At the hybrid DFT (HSE06) level, a substitutional oxygen impurity at the antimony site (O_Sb) in Sr3AlSb3 (Cmce) (site 8f at 0 0.21 0.39) shows a (+/-) transition level above the valence band of 0.89 eV and a (+/-) transition level below the conduction band of 0.13 eV. According to DFT (r2SCAN), the (001) surface of Pb2O(SO4) (C2/m) (ending in O over S, from the bulk band edges) has an electron affinity (EA) of 3.88 eV. According to DFT (r2SCAN), a (103)-oriented surface of La2Mn2O3Se2 (I4/mmm) (terminated by half a plane of MnO over Se) has a change in distance of the outermost O atoms from the slab midplane on relaxation of -0.40 Å and a change in distance of the outermost Mn atoms from the slab midplane on relaxation of -0.31 Å. At the DFT (r2SCAN) level, a (110)-oriented surface of niobium monohydride (NbH) (Cccm) (terminated by half a plane of Nb over NbH2) shows a work function φ of 4.07 eV. According to r2SCAN with HSE06 band edges, a substitutional magnesium impurity at the scandium site (Mg_Sc) in CaAgScS3 (P2_1/m) (in the growth that favours it most) (remark: further charges may be stable) has a defect formation energy at the valence band maximum (q = -1) of 0.48 eV. According to r2SCAN+rVV10, ZnSn3Sb4 (R3m) has a formation energy per atom of 0.05 eV/atom. At the hybrid DFT (HSE06) level, Li on Ga's site in wurtzite GaN (P63mc) shows a spin magnetic moment in the 0 charge state of 2 μB, a spin magnetic moment in the -1 charge state of 1 μB and a spin magnetic moment in the -2 charge state of 0 μB. According to DFT (r2SCAN), the (100) surface of Ba3LaPt2O9 (C2/c) (ending in half a plane of O over half a plane of O and O) has a surface energy σ of 1.02 J m-2.